First-principles data

| compound | system | method | remark | zero-point energy contribution to the forward reaction barrier for hydrogen (¹H) [eV] | zero-point energy correction to the forward activation energy, with deuterium [eV] | ZPE correction to the reverse activation energy (H) [eV] | zero-point energy correction to the reverse barrier for deuterium [eV] | ΔZPE of reaction for H [eV] | zero-point energy correction to the reaction energy, with deuterium [eV] |
|---|---|---|---|---|---|---|---|---|---|
| an O vacancy near the interface of amorphous Al2O3 on amorphous In3GaZn2O8 | 6.7 Å into the amorphous In3GaZn2O8 from interface 2, total charge +1, reaction: H in the O vacancy → the vacancy + H on a nearby anion | r²SCAN | one path at one site in one model; the products have a lower arrangement; only H's modes are counted; not checked against measurements | -0.081 | -0.058 | -0.209 | -0.148 | 0.127 | 0.090 |
| Si dangling bond with mixed back-bonding (two C, one N) near nitrided-SiO2-covered 4H-SiC(11-20) | 0.6 Å into the 4H-SiC from interface 1, total charge 0, reaction: Si-H → bare Si + H in a nearby bond | r²SCAN | one path at one site in one model; the bonds that change differ from those named; only H's modes are counted; the same calculation in HSE06 missed its lab check | -0.056 | -0.040 | -0.086 | -0.061 | 0.030 | 0.021 |
| a Ga dangling bond (backed by two As and one O) near the interface of Al2O3 on Ga-terminated GaAs(001) | 0.8 Å into the GaAs from interface 1, the upper cation-terminated (001) face of GaAs against Al2O3, total charge 0, reaction: Ga-H + H′2 → Ga-H′ + HH′ | r²SCAN | one path at one site in one model; the start was held apart, and is no minimum; a doubtful saddle; no saddle lies above both ends; only H's modes are counted; not checked against measurements | 0.000 | 0.000 | -0.014 | -0.010 | 0.014 | 0.010 |
| N vacancy near the interface of Si3N4 deposited on the polar faces of GaN | 1.8 Å into the amorphous Si3N4 from interface 2, the N face, (000-1), of GaN against Si3N4, total charge +2, reaction: H in the N vacancy → the vacancy + H on a nearby anion | r²SCAN | one path at one site in one model; only H's modes are counted; not checked against measurements | -0.073 | -0.052 | -0.154 | -0.109 | 0.080 | 0.057 |
| •N≡Ga3 center near the SiO2 interface with polar GaN surfaces | 0.8 Å into the GaN from interface 2, the N face, (000-1), of GaN against SiO2, total charge +1, reaction: N-H + H on an anion → bare N + H2 | r²SCAN | one path at one site in one model; a higher saddle may be missing; only H's modes are counted; not checked against measurements | -0.267 | -0.189 | 0.044 | 0.031 | -0.311 | -0.220 |
| O vacancy near the interface of SiO2 deposited on the polar faces of Al0.25Ga0.75N | 1.0 Å into the amorphous SiO2 from interface 1, the metal face, (0001), of Al0.25Ga0.75N against SiO2, total charge 0, reaction: the O vacancy + H2 → 2 H on its cations | r²SCAN | one path at one site in one model; the reactants have a lower arrangement; only H's modes are counted; not checked against measurements | -0.049 | -0.035 | -0.073 | -0.052 | 0.024 | 0.017 |
| undercoordinated Si atom with three O neighbours near the interface in model 2 of SiO2 on Si(001) | 2.6 Å into the amorphous SiO2 from interface 1, total charge 0, reaction: Si-H + H2O → Si-OH + H2 | r²SCAN | one path at one site in one model; the products have a lower arrangement; only H's modes are counted; not checked against measurements | -0.140 | -0.099 | 0.065 | 0.046 | -0.205 | -0.145 |
| a regular O atom near the interface of amorphous Al2O3 on ZnO(11-20) | 3.1 Å into the amorphous Al2O3 from interface 1, total charge +1, reaction: O-H → H on another O, sought towards the channel's middle | r²SCAN | one path at one site in one model; only H's modes are counted; not checked against measurements | -0.125 | -0.088 | -0.134 | -0.095 | 0.010 | 0.007 |
| N dangling bond (backed by three Ga) near the interface of Al2O3 on GaN(0001) | 1.1 Å into the GaN from interface 2, the N face, (000-1), of GaN against Al2O3, total charge 0, reaction: N-H → bare N + H on a nearby anion | r²SCAN | one path at one site in one model; the end is hardly a minimum; only H's modes are counted, with one too many at the saddle; not checked against measurements | -0.115 | -0.081 | -0.075 | -0.053 | -0.039 | -0.028 |
| V_O near the a-ZrO2/a-Al2O3 interface | 0.9 Å into the amorphous Al2O3 from interface 1, total charge +1, reaction: H in the O vacancy → the vacancy + H on a nearby anion | r²SCAN | one path at one site in one model; the products have a lower arrangement; only H's modes are counted; not checked against measurements | -0.036 | -0.025 | -0.162 | -0.115 | 0.126 | 0.089 |
| a regular Si-O bond near the interface of orthorhombic Hf0.5Zr0.5O2(100) on amorphous SiO2 | 0.6 Å into the amorphous SiO2 from interface 1, total charge 0, reaction: Si-O + H2 → Si-H + H-O | r²SCAN | one path at one site in one model; may include a change elsewhere in the stack; only H's modes are counted; not checked against measurements | 0.133 | 0.094 | -0.086 | -0.060 | 0.219 | 0.155 |
| regular O atom near the interface of amorphous Al2O3 on β-Ga2O3(-201) | 3.4 Å into the amorphous Al2O3 from interface 1, total charge +1, reaction: O-H → H on another O, sought towards the channel's middle | r²SCAN | one path at one site in one model; the reactants have a lower arrangement; only H's modes are counted, with one too many at the saddle; not checked against measurements | -0.122 | -0.087 | -0.112 | -0.079 | -0.010 | -0.007 |
| V_O near the a-HfO2/a-InGa3Zn2O8 interface | 6.3 Å into the amorphous InGa3Zn2O8 from interface 1, total charge 0, reaction: the O vacancy + H2 → 2 H on its cations | r²SCAN | one path at one site in one model; an end point may not be fully relaxed; only H's modes are counted; not checked against measurements | -0.155 | -0.109 | -0.124 | -0.088 | -0.031 | -0.022 |
| SiO2 on pseudomorphic Si0.75Ge0.25(001) with the in-plane lattice constant of Si | Si dangling bond (backed by two Si and one Ge, a centre of the Pb family) near the interface, 0.9 Å into the Si0.75Ge0.25 from interface 1, total charge 0, reaction: Si-H → bare Si + H in a nearby bond | r²SCAN | one path at one site in one model; more than one step, with one saddle converged; the products have a lower arrangement; only H's modes are counted; the same calculation in HSE06 missed its lab check | -0.061 | -0.043 | -0.068 | -0.048 | 0.007 | 0.005 |
| V_O near the a-SiO2/a-InGaZnO4 interface | 0.8 Å into the amorphous InGaZnO4 from interface 1, total charge +2, reaction: among the atoms of H in the O vacancy + H on a nearby anion, a step that breaks In-O, Zn-O, Zn-O, O-H and Si-H and forms Ga-O, In-O, Zn-O, O-H and Si-H | r²SCAN | one path at one site in one model; a more direct path may be much lower; more than one step, with one saddle converged; the reactants have a lower arrangement; only H's modes are counted; not checked against measurements | -0.008 | -0.006 | -0.015 | -0.010 | 0.006 | 0.005 |
| normal Al-O bond near the interface of a-HfO2 on a-Al2O3 | 0.3 Å into the amorphous Al2O3 from interface 2, total charge 0, reaction: among the atoms of Al-O + H2, a step that breaks H-H and forms Hf-H, Hf-H and O-H | r²SCAN | one path at one site in one model; a more direct path may be much lower; only H's modes are counted; not checked against measurements | -0.039 | -0.027 | -0.121 | -0.086 | 0.083 | 0.058 |